When N2(ads) on C6H6-precovered Mo(110) with a C6H6 areal density of 1.7 × 10^14 cm⁻² (1.75 nm² of surface per periodic cell) is calculated with RPBE//rev-vdW-DF2 (remark: the same calculation in rev-vdW-DF2 missed its lab check on clean surfaces; the clean surface's cell may differ in width), the change in adsorption energy from the clean surface (positive if weaker) is 0.01 eV.

We ran r2SCAN+rVV10//rev-vdW-DF2 on CH3CH(CH3)OH(ads) on CH2CHCH2-precovered Ru(0001) with a CH2CHCH2 areal density of 2.9 × 10^14 cm⁻² (1.02 nm² of surface per periodic cell) (remark: the same calculation in rev-vdW-DF2 missed its lab check on clean surfaces; it binds differently on the clean surface) and found that its change in adsorption energy from the clean surface (positive if weaker) is 0.27 eV.

We ran rev-vdW-DF2 on SiH4 adsorbed on the Si-terminated TaSi2(10-12) surface pre-covered by 7.9 Br nm⁻² (1.53 nm² of surface per periodic cell) (remark: this method missed its lab check on clean surfaces; the surface itself rearranges; it may split as it lands; an adsorbed state may be short-lived; the layer has a lower arrangement that the search missed; may include a further rebuilding of the surface; the clean surface was searched harder than the layer; it binds differently on the clean surface) and found that its change in adsorption energy from the clean surface (positive if weaker) is 0.61 eV.

When TiCl4 adsorbed on Si-terminated C54-TiSi2(111) precovered with 5.9 I per nm² (1.36 nm² cell) is calculated with rev-vdW-DF2 (remark: this method missed its lab check on clean surfaces; the layer has a lower arrangement that the search missed; it binds differently on the clean surface), the change in adsorption energy from the clean surface (positive if weaker) is 0.33 eV.

We ran optB88-vdW//rev-vdW-DF2 on CH3C(CH2)CH3 adsorbed on Al-terminated θ-CuAl2(001) precovered with 2.7 (Cp) per nm² (1.83 nm² of surface per periodic cell) (remark: the same calculation in rev-vdW-DF2 missed its lab check on clean surfaces; the clean surface's cell may differ in width; it binds differently on the clean surface) and found that its change in adsorption energy from the clean surface (positive if weaker) is 0.38 eV.

We ran RPBE//rev-vdW-DF2 on CH3O on iridium(111) with a Me-amd precoverage of 2.5 per nm² (1.61 nm² cell, Me-amd: N,N'-dimethylacetamidinate) (remark: the same calculation in rev-vdW-DF2 missed its lab check on clean surfaces; the clean surface's cell may differ in width) and found that its change in adsorption energy from the clean surface (positive if weaker) is 0.10 eV.

We ran rev-vdW-DF2 on O2(ads) on CH2CHCH2-precovered Rh(211) with a CH2CHCH2 areal density of 2.8 × 10^14 cm⁻² (1.07 nm² of surface per periodic cell) (remark: this method missed its lab check on clean surfaces; an adsorbed state may be short-lived; it may split as it lands) and found that its change in adsorption energy from the clean surface (positive if weaker) is 0.29 eV.

When SiH3Cl adsorbed on Ni-terminated δ-Ni2Si(100) (axes b < a < c) precovered with 2.9 CH2CHCH2 per nm² (1.05 nm² of surface per periodic cell) is calculated with RPBE//rev-vdW-DF2 (remark: the same calculation in rev-vdW-DF2 missed its lab check on clean surfaces; the layer rearranges into a higher form than its reference, and a lower one may exist; it may split as it lands), the change in adsorption energy from the clean surface (positive if weaker) is 0.93 eV.

When Ni(CH2CHCH2)Cp adsorbed on Si-terminated NiSi2(111) precovered with 7.8 Cl per nm² (1.15 nm² of surface per periodic cell) is calculated with r2SCAN+rVV10//rev-vdW-DF2 (remark: the same calculation in rev-vdW-DF2 missed its lab check on clean surfaces; it binds differently on the clean surface), the change in adsorption energy from the clean surface (positive if weaker) is 1.21 eV.

When CH2 on the Si-terminated (112) surface of tetragonal WSi2 bearing 4.8 CH3 species per nm² (1.24 nm² of surface per periodic cell) is calculated with rev-vdW-DF2 (remark: this method missed its lab check on clean surfaces; the surface itself rearranges), the change in adsorption energy from the clean surface (positive if weaker) is 0.38 eV.

We ran RPBE//rev-vdW-DF2 on C2H5-precovered (5.0 nm⁻²), Al-terminated Al3Ta(110) with adsorbed TaCl5 (1.4 nm² of surface per periodic cell) (remark: the same calculation in rev-vdW-DF2 missed its lab check on clean surfaces; it binds differently on the clean surface) and found that its change in adsorption energy from the clean surface (positive if weaker) is 1.23 eV.

When SiH3N(CH3)2 on Si-terminated IrSi(011) (cell axes b < a < c) pre-covered with 7.6 Si/nm² (1.57 nm² of surface per periodic cell) is calculated with r2SCAN+rVV10//rev-vdW-DF2 (remark: the same calculation in rev-vdW-DF2 missed its lab check on clean surfaces; a pose with a barely broken bond is lower; an adsorbed state may be short-lived; it may split as it lands), the change in adsorption energy from the clean surface (positive if weaker) is 0.65 eV.

We ran RPBE//rev-vdW-DF2 on SiCl-precovered (5.4 nm⁻²), Si-terminated CoSi2(111) with adsorbed OH (1.12 nm² of surface per periodic cell) (remark: the same calculation in rev-vdW-DF2 missed its lab check on clean surfaces) and found that its change in adsorption energy from the clean surface (positive if weaker) is 0.01 eV.

When AlCl3 adsorbed on Al/Ir-terminated IrAl(110) precovered with 9.8 F per nm² (1.02 nm² cell) is calculated with r2SCAN+rVV10//rev-vdW-DF2 (remark: the same calculation in rev-vdW-DF2 missed its lab check on clean surfaces; the surface itself rearranges; the layer rearranges into a lower form than its reference; an adsorbed state may be short-lived; it may split as it lands; the layer has a lower arrangement that the search missed; the search may have missed a lower arrangement of the layer; may include a further rebuilding of the surface; it binds differently on the clean surface), the change in adsorption energy from the clean surface (positive if weaker) is -0.31 eV.

We ran r2SCAN+rVV10//rev-vdW-DF2 on Ni(iPr-dad)2 adsorbed on Ni/Si-terminated NiSi(111) precovered with 7.8 Ni per nm² (1.54 nm² cell, iPr-dad: 1,4-diisopropyl-1,4-diazabutadiene) (remark: the same calculation in rev-vdW-DF2 missed its lab check on clean surfaces; it binds differently on the clean surface) and found that its change in adsorption energy from the clean surface (positive if weaker) is -1.34 eV.

We ran r2SCAN+rVV10//rev-vdW-DF2 on SiH3CH3 adsorbed on Co/Si-terminated CoSi(100) precovered with 4.3 PF3 per nm² (1.17 nm² cell) (remark: the same calculation in rev-vdW-DF2 missed its lab check on clean surfaces; it may split as it lands; the slab's lower magnetic state isn't used) and found that its change in adsorption energy from the clean surface (positive if weaker) is 0.16 eV.

We ran RPBE//rev-vdW-DF2 on H2 adsorbed on Si-terminated PtSi(011) (axes b < a < c) precovered with 5.1 CH3 per nm² (1.58 nm² of surface per periodic cell) (remark: the same calculation in rev-vdW-DF2 missed its lab check on clean surfaces; an adsorbed state may be short-lived) and found that its change in adsorption energy from the clean surface (positive if weaker) is 0.01 eV.

When Si2H6 adsorbed on Si-terminated NbSi2(10-12) precovered with 3.9 N(CH3)2 per nm² (1.53 nm² cell) is calculated with RPBE//rev-vdW-DF2 (remark: the same calculation in rev-vdW-DF2 missed its lab check on clean surfaces; the layer rearranges into a higher form than its reference, and a lower one may exist; an adsorbed state may be short-lived; it may split as it lands), the change in adsorption energy from the clean surface (positive if weaker) is 1.15 eV.

When adsorbed Co(CO)(NO) on CoAl(110) (mixed Al/Co termination, O precoverage 11.0 nm⁻²) (0.91 nm² of surface per periodic cell) is calculated with RPBE//rev-vdW-DF2 (remark: the same calculation in rev-vdW-DF2 missed its lab check on clean surfaces; the surface itself rearranges; a ligand is bound by another atom than usual), the change in adsorption energy from the clean surface (positive if weaker) is 0.97 eV.

When H2 on Al/Sc-terminated Al3Sc(111) with 8.6 preadsorbed CH3 per nm² (1.16 nm² of surface per periodic cell) is calculated with optB88-vdW//rev-vdW-DF2 (remark: the same calculation in rev-vdW-DF2 missed its lab check on clean surfaces; it binds differently on the clean surface), the change in adsorption energy from the clean surface (positive if weaker) is 0.18 eV.